formula, symmetry, functional, result
tetragonal Sb2 Sn1 Ti5, I4/mcm, r2SCAN, resistivity times mean free path along worst axis 32.1 ×10⁻¹⁶ Ω m²; spin polarisation of current 7 %
monoclinic Pd2 Rh1 Sr6, P21/c, r2SCAN, resistivity times mean free path along worst axis 44.6 ×10⁻¹⁶ Ω m²
orthorhombic Ba4 O1 Rh1, Cmcm, r2SCAN, resistivity times mean free path along worst axis 167 ×10⁻¹⁶ Ω m²
monoclinic La2 S4 Sc1 Y1, P2/m, r2SCAN, resistivity times mean free path along worst axis 14.8 ×10⁻¹⁶ Ω m²